According to MACE-MPA-0 (machine-learned potential), the lithium hafnium oxide Li₈HfO₆ [R-3] (+1.6% (0001) biaxial strain) has an E_strain of 2.949 meV per atom and an average in-plane stress (tensile positive) of 3.169 GPa.
According to optB88-vdW, the scandium lead carbide Sc₃PbC [Pm-3m] (-0.75% (001) biaxial strain) has a near-Fermi-level density of states (DOS, window half-width ≈ 0.2 eV) of 0.524 states/eV per atom.
At the GGA-PBE level, zircon-type ScPO₄ [I4₁/amd] shows a static dielectric constant of 12.3.
At the GGA-PBE level, Ag2AlInTe4 [I-4] (+0.8% biaxial strain in the (001) plane) shows an E_strain of 0.453 meV per atom and an average in-plane stress (tensile positive) of 0.321 GPa.
According to rev-vdW-DF2, PF₅ [P6₃/mmc] (shear strain of +6.75% between the [1-100] and [0001] directions) has an electron effective mass of 0.73 m0.
At the rVV10 level, Pb₂OS [P-4m2] shows a heat of formation of -0.62 eV per atom.
According to GGA-PBEsol, the tin lead zirconium oxide SnPbZr₂O₆ [Pmm2] has an electron effective mass of 0.35 m0.
According to r2SCAN meta-GGA, intermetallic Sc₂Ta₂Al₃ [P6/mmm] has a theoretical band gap E_g of 0.00 eV.
According to GGA-PBE, double perovskite Ba₂CoReO₆ has a heat of formation of -2.04 eV per atom.
At the revPBE+D3(BJ) level, zinc-blende HgTe (+2.4% axial strain in the [001] direction) shows a lowest zone-center optical phonon frequency (negative if imaginary) of 113.2 cm⁻¹.
At the MS2 level, Pt₃Se₄S₂ [R3] (remark: doubtful) shows a near-Fermi-level density of states (DOS, window half-width ≈ 0.2 eV) of 0.108 states/eV per atom.
At the PET-OMat-S (machine-learned potential) level, AuCu2Sn [Amm2] (+0.5% biaxial strain in the (001) plane) shows an E_strain of 0.181 meV per atom and an average in-plane stress (tensile positive) of 0.338 GPa.